DFT results

With rev-vdW-DF2//r2SCAN+rVV10, we obtain for the ligand transfer F* + Si(CH3)4 → CH3* + SiF(CH3)3, which hands CH3 to a top Ca atom (originally bonded to 7 F) on CaF2 (111) (1.52 nm² supercell) (remark: r2SCAN+rVV10 missed its lab check on barriers; a lower path may exist) an activation barrier relative to the adsorbed state of 2.57 eV, a relative energy of the transition state, with the separated reactants as zero of 2.30 eV, a reverse reaction barrier with the products still adsorbed of 1.11 eV and an effective barrier including desorption, defined as the largest rise from any state to a later state of 2.57 eV.
Calculations on the reaction Si(nPr)(OMe)3 → C6H15O3Si* + H* (by C-H scission; Si(nPr)(OMe)3 = trimethoxy(propyl)silane) on bare Cu(111) (1.48 nm² cell) with rev-vdW-DF2//r2SCAN+rVV10 (remark: r2SCAN+rVV10 missed its lab check on barriers) yield an activation energy from the adsorbed state of 1.44 eV and a transition-state level, with the zero of energy at the separated reactants of 0.55 eV.
Calculations on the reaction GeH3* + H* → GeH2* + H2(g) (elimination from an adsorbed fragment; the group's H leaves with the other site's H) at neighbouring atoms of two dimers in one row (Si-GeH3 and Si-H) on otherwise H-covered Si(001)-2×1 (2.36 nm² cell) with ωB97M-V//r2SCAN+rVV10 with a CCSD(T) cluster correction (remark: not checked against measurements) yield an activation barrier of 3.18 eV and a reverse activation barrier measured from the adsorbed final state of 2.01 eV.
Calculations on the reaction AlCl3(g) + H* → AlCl2* + HCl(g) (exchange with a surface group; the molecule's Cl atom bonds to the surface group's H atom, and the rest of the molecule stays on the surface) at a surface N adatom on H-covered AlN(0001)-2×2 with N adatoms (1.00 nm² cell) with rev-vdW-DF2//r2SCAN+rVV10 (remark: not checked against measurements; no saddle was found) yield an activation barrier relative to the adsorbed state of 1.89 eV.
With RPBE//r2SCAN+rVV10, we obtain for the etch step NF3(g) → 2 F (each on 1 Hf) + NF (on 1 O) (NF3 breaking its N-F bond) on bare amorphous HfO2 (1.19 nm² cell) (remark: not checked against measurements; one patch of a glass that a learned potential made) an activation barrier relative to the adsorbed state of 0.09 eV, a relative energy of the transition state, with the separated reactants as zero of 0.24 eV, a reverse activation energy of 4.23 eV and an effective activation energy Ea,eff (largest uphill climb from any state to a later one) of 0.24 eV.
Calculations on the reaction N-H* + SiH3Me → N-SiH2Me* + H2 (SiH3Me = methylsilane) on amorphous Si3N4 with surface densities of 4.3 NH2 and 4.3 NH per nm² (surface cell area 1.16 nm²) with r2SCAN+rVV10 (remark: this method missed its lab check on barriers; its edge-sharing tetrahedra may be unusually reactive; one patch of a glass that a learned potential made; the slab has a lower form) yield an activation energy from the adsorbed state of 1.42 eV and a transition-state level, with the zero of energy at the separated reactants of 1.02 eV.
With r2SCAN+rVV10, we obtain for the reaction SnH4(g) → SnH3* + H* (dissociative adsorption) at the two atoms of one dimer (bare Ge and bare Ge) on otherwise H-covered Ge(001)-2×1 (2.56 nm² cell) (remark: this method missed its lab check on barriers) an activation barrier relative to the adsorbed state of 0.20 eV, a ΔE‡ measured from the infinitely separated reactants of -0.36 eV, a reverse activation energy of 1.70 eV and a maximum uphill energy along the reaction pathway, from any state to any later one of 0.20 eV.
Calculations on the reaction C2H5O* → C2H4O + H* at a full inhibitor layer of ethanol (bound by EtOH + OH* → C2H5O* + H2O; 3.4 per nm²) on amorphous MoO3, OH coverage 4.1 nm⁻² (native MoOx model) (surface cell area 1.46 nm²) with rev-vdW-DF2//r2SCAN+rVV10 (remark: r2SCAN+rVV10 missed its lab check on layers' densities and losses; from a constrained structure, not a true saddle; one patch of a glass that a learned potential made) yield an activation energy of 1.07 eV.
With ωB97M-V//r2SCAN+rVV10, we obtain for the reaction O-H* + MoO2Cl2 → O-MoO2Cl* + HCl (first ligand exchange) on OH-covered bixbyite In2O3(111), bridging OH site density 3.4 per nm² (1.78 nm² supercell) (remark: r2SCAN+rVV10 missed its lab check on barriers; a more strongly bound state lies off this path) an activation barrier relative to the adsorbed state of 0.78 eV and an energetic span of the reaction path, desorption included (largest rise from any state to a later one) of 0.83 eV.
With HSE06-D3(BJ)//r2SCAN+rVV10, we obtain for the reaction O-H* + SiH(NMe2)3 → O-SiH(NMe2)2* + HNMe2 (first ligand exchange) on hydroxylated wz-ZnO(0001) with 5.6 bridging OH per nm² (1.08 nm² supercell) (remark: r2SCAN+rVV10 missed its lab check on barriers; a higher saddle may lie on the way; the polar slab has an unscreened field) an activation barrier relative to the adsorbed state of 0.76 eV, a ΔE‡ measured from the infinitely separated reactants of -0.60 eV, a reverse activation barrier measured from the adsorbed final state of 0.21 eV and an energetic span of the reaction path, desorption included (largest rise from any state to a later one) of 1.24 eV.
Calculations on the reaction OH* + BuNH2 → C4H10N* + H2O (BuNH2 = butylamine) on amorphous Al2O3 surface with an OH density of 7.2 nm⁻² (surface cell area 1.11 nm²) with optB88-vdW//r2SCAN+rVV10 (remark: r2SCAN+rVV10 missed its lab check on barriers; one patch of a glass that a learned potential made; the slab has a lower form) yield an activation energy from the adsorbed state of 1.69 eV and a transition-state level, with the zero of energy at the separated reactants of -0.09 eV.
Calculations on the reaction Y-O + H2O → Y-OH + H-O of one molecule with one Y-O bond in non-crystalline Y2Si2O7 (at one representative 2.31 Å Y–O bond, attacked Y coordinated by 7 O, leaving O by 1 Si and 2 Y at 87° and 127° to that bond) with rev-vdW-DF2 on r2SCAN+rVV10 geometries (remark: barely checked against measurements; a learned potential made the glass; other bonds change too; probably about 0.2 eV too low, to judge by coupled cluster on molecules; the search is unsure in glasses with a metal; the highest of 2 saddles; the H passes by way of another atom; includes the molecule's move from another atom, where it may react more easily; the attacked bond doesn't fully break) yield an Ea (from the molecule's lowest state next to the bond) of 0.66 eV.
Calculations on the reaction Cl* + H* → HCl(g) (recombinative desorption) at neighbouring atoms of two dimers in one row (Ge-Cl and Ge-H) on Ge(001)-2×1 with H termination outside the reaction site and one As substituted for the first atom's dimer partner (As without H, 2.56 nm² supercell) with r2SCAN+rVV10 (remark: this method missed its lab check on barriers; no saddle was found) yield an activation barrier of 2.30 eV.
With rev-vdW-DF2//r2SCAN+rVV10, we obtain for the reaction O-Hf(C5H5)(NMe2)2* → O-HfH(C5H5)(NMe2)* + MeN=CH2 (β-hydride elimination; following O-H* + HfCp(NMe2)3 → O-Hf(C5H5)(NMe2)2* + HNMe2; the grafted Hf is bonded to one O of the surface) on hydroxylated α-cristobalite SiO2(101) with 4.9 single silanols per nm² (1.63 nm² supercell) (remark: not checked against measurements; a lower path may exist) an activation barrier of 1.99 eV, a reverse activation barrier measured from the adsorbed final state of 0.43 eV and an energetic span of the reaction path, desorption included (largest rise from any state to a later one) of 2.25 eV.
Calculations on the reaction HfCl4 → HfCl3* + Cl* on hydroxylated monoclinic ZrO2(-111), with 4.5 bridging OH per nm² (1.33 nm² cell) with HSE06-D3(BJ)//r2SCAN+rVV10 (remark: r2SCAN+rVV10 missed its lab check on barriers; an unconfirmed saddle; includes a rearrangement of the surface; the saddle may be that of another motion) yield an activation energy from the adsorbed state of 1.34 eV.
With rev-vdW-DF2 on r2SCAN+rVV10 geometries, we obtain for the reaction Si-O + NH3 → Si-NH2 + H-O of one molecule with one Si-O bond in fluorinated silica glass (SiOF) at 7 at.% F (simulated as Si36F8O68) (avg. over 3 typical bond sites) (remark: barely checked against measurements; the glass is a bond-switching model; probably about 0.2 eV too low, to judge by coupled cluster on molecules; at some sites it includes the molecule's move from another atom, where it may react more easily) an Ea (from the molecule's lowest state next to the bond) of 1.74 eV.
Calculations on the reaction Si-C + H2 → Si-H + H-C of one molecule with one Si-C bond in hydrogenated amorphous silicon carbonitride (SiCN:H) with 39% H (modelled as Si36N22C28H54) (at the bond with the lowest transition state found) with r2SCAN+rVV10 (remark: barely checked against measurements; the glass is a bond-switching model; probably about 0.2 eV too low, to judge by coupled cluster on molecules) yield an Ea (from the molecule's lowest state next to the bond) of 1.86 eV.
Calculations on the reaction SiMe3(NMe2) → SiMe3* + NMe2* (dissociative adsorption) on bare MgO film surface, (100) orientation (1.41 nm² supercell) with rev-vdW-DF2//r2SCAN+rVV10 (remark: r2SCAN+rVV10 missed its lab check on barriers; the saddle covers only part of the step) yield an activation barrier relative to the adsorbed state of 1.32 eV, a ΔE‡ measured from the infinitely separated reactants of 0.66 eV, a reverse barrier relative to an intermediate state of 0.15 eV and a maximum uphill energy along the reaction pathway, from any state to any later one of 1.32 eV.
With r2SCAN+rVV10, we obtain for the reaction Hf(OiPr)4 → C12H27HfO4* + H* (by C-H scission; Hf(OiPr)4 = tetraisopropoxohafnium) on bare molybdenum(110) (surface cell area 1.54 nm²) (remark: this method missed its lab check on barriers) an activation energy from the adsorbed state of 0.63 eV and a transition-state level, with the zero of energy at the separated reactants of -3.09 eV.
Calculations on the ligand transfer F* + GeCl4 → Cl* + GeFCl3, which hands Cl to a top Ga atom (originally bonded to 3 F and 2 O) on fluorinated beta-Ga2O3(010), 11.6 F/nm² (1.37 nm² supercell) with rev-vdW-DF2//r2SCAN+rVV10 (remark: r2SCAN+rVV10 missed its lab check on barriers; the surface is metastable, as it has a lower form) yield an activation barrier relative to the adsorbed state of 0.47 eV, a relative energy of the transition state, with the separated reactants as zero of -0.14 eV and a reverse reaction barrier with the products still adsorbed of 0.21 eV.
With rev-vdW-DF2//r2SCAN+rVV10, we obtain for the reaction O-H* + Hf(MeCp)2Me(OMe) → O-Hf(MeCp)2Me* + MeOH (Hf(MeCp)2Me(OMe) = methoxo(methyl)bis(methylcyclopentadienyl)hafnium) on native copper oxide modeled as Cu2O(100) with 5.6 bridging OH nm⁻² (surface cell area 1.43 nm²) (remark: r2SCAN+rVV10 missed its lab check on barriers) an activation energy from the adsorbed state of 0.70 eV and a transition-state level, with the zero of energy at the separated reactants of -0.23 eV.
Calculations on the reaction Ga(CH3)3(g) + H* → Ga(CH3)2* + CH4(g) (exchange with a surface group; the molecule's C atom bonds to the surface group's H atom, and the rest of the molecule stays on the surface) at a surface Ga atom on GaN(0001):H (0.75 ML H coverage, 1.05 nm² surface cell) with HSE06-D3(BJ)//r2SCAN+rVV10 (remark: not checked against measurements; other bonds change too) yield an Ea (relative to the path's starting point) of 2.42 eV and a ΔE‡ measured from the infinitely separated reactants of 0.93 eV.
Calculations on the etch step H(g) → H (on its neighbour Si), with the surface's Ge-Si parted (the first reaction of H• near the Ge-Si dimer bond of (*Si)2(*SiH)GeH) on Si0.5Ge0.5(100)(2×1) with one H per dimer atom (Si site with initial d(Si–H) = 1.49 Å and d(Si–Ge) = 2.38, 2.39, 2.44 Å, 1.22 nm² supercell) with r2SCAN+rVV10 (remark: this method missed its lab check on barriers; another bond may react more easily; no saddle was found; one random arrangement of the alloy; semilocal DFT tends to lower or remove radicals' barriers) yield an activation barrier from the start of the path of 0.00 eV.
With HSE06-D3(BJ)//r2SCAN+rVV10, we obtain for the etch step *OH + *OH → *O + H2O(g) (H2O forming from OH and a neighbouring OH; once the site has reacted with 2 HCl) on bare NiO(100) (1.38 nm² cell) (remark: not checked against measurements; no Hubbard U; the initial surface may have a lower form) an activation barrier of 1.85 eV and a reverse reaction barrier with the products still adsorbed of 0.56 eV.